Calculated properties

4H-SiC (P6_3mc), As–C defect pair (As_Si–C_i), 4H polytype, charge 0, spin 1/2, on the hexagonal site of Si, about Cs symmetry, nucleus: Si with 5 C at 1.85 to 2.16 Å, 2.16 Å from the atom with the most spin, mean of 2 alike / hybrid DFT (HSE06) (remark: the isotropic part lacks core polarization) / ²⁹Si principal hyperfine coupling constant (smallest in magnitude): -32.7 MHz / middle principal silicon-29 HFC value by magnitude: -35.4 MHz / largest-magnitude principal value of the ²⁹Si hyperfine tensor: -42.7 MHz
diamond cubic Si (Fd-3m), interstitial Ta, charge +2, spin 3/2, about Td symmetry, nucleus: Si with 4 Si at 2.35 to 2.36 Å, 4.54 Å from the atom with the most spin, mean of 12 alike / hybrid DFT (HSE06) (remark: sensitive to the k-mesh; the isotropic part lacks core polarization) / ²⁹Si principal hyperfine coupling constant (smallest in magnitude): -1.64 MHz / middle principal silicon-29 HFC value by magnitude: -1.88 MHz / largest-magnitude principal value of the ²⁹Si hyperfine tensor: -2.08 MHz
beta-Si3N4 (P63/m), B on Si's site next to P on Si's site, charge +1, spin 1/2, about C1 symmetry, nucleus: Si with 4 N at 1.72 to 1.77 Å, 3.25 Å from the atom with the most spin / hybrid DFT (HSE06) (remark: the isotropic part lacks core polarization) / ²⁹Si principal hyperfine coupling constant (smallest in magnitude): 4.04 MHz / middle principal silicon-29 HFC value by magnitude: 5.37 MHz / largest-magnitude principal value of the ²⁹Si hyperfine tensor: 5.51 MHz
α-quartz SiO2 (P3221), Al on Si's site next to B on Si's site, charge -1, spin 1/2, about C1 symmetry, nucleus: Si with 4 O at 1.60 to 1.62 Å, 3.61 Å from the atom with the most spin / hybrid DFT (HSE06) (remark: HSE06, which gave the structure, may spread the hole too far; the isotropic part lacks core polarization) / ²⁹Si principal hyperfine coupling constant (smallest in magnitude): 0.39 MHz / middle principal silicon-29 HFC value by magnitude: 2.19 MHz / largest-magnitude principal value of the ²⁹Si hyperfine tensor: 2.49 MHz